Calculated properties

Sc(Me-amd)3 adsorbed on Al/Sc-terminated Al3Sc(111) precovered with 6.9 H per nm², 2.03 nm² cell, Me-amd: N,N'-dimethylacetamidinate; RPBE//rev-vdW-DF2 (remark: the same calculation in rev-vdW-DF2 missed its lab check on clean surfaces; the search may have missed a lower arrangement of the layer); adsorption energy ΔE_ads (exothermic negative): 1.09 eV
CH3CH(CH3)OH adsorbed on Ir(111) precovered with 3.1 acac per nm², 1.61 nm² cell, acac: acetylacetonate; r²SCAN+rVV10//rev-vdW-DF2 (remark: the same calculation in rev-vdW-DF2 missed its lab check on clean surfaces; the layer has a lower arrangement that the search missed; the search may have missed a lower arrangement of the layer); adsorption energy ΔE_ads (exothermic negative): -0.80 eV
SiH(NMe2)3 adsorbed on bare In0.5Ga0.5As(110), undissociated, 0.69 molecules/nm²; rev-vdW-DF2//r²SCAN+rVV10 (remark: the same calculation in r2SCAN+rVV10 missed its lab check; the alloy is an ordered stand-in); adsorbate binding energy E_b (more negative = stronger binding): -0.83 eV
O-precovered Mo(110) (10.7 O per nm²) with adsorbed MoBr₄, lateral cell area: 1.12 nm²; r²SCAN+rVV10//rev-vdW-DF2 (remark: the same calculation in rev-vdW-DF2 missed its lab check on clean surfaces; a bond is so stretched that an adsorbate may be little more than its pieces; the layer rearranges into a higher form than its reference, and a lower one may exist; it may split as it lands; the layer has a lower arrangement that the search missed); adsorption energy ΔE_ads (exothermic negative): -3.26 eV
ZrCpCl3 adsorbed on Al-terminated D023-ZrAl3(110); rev-vdW-DF2 (remark: this method missed its lab check); adsorption energy ΔE_ads (exothermic negative): -1.64 eV; formation energy w.r.t. Zr(s) + CH₄(g) + HCl(g) + H₂(g): -1.25 eV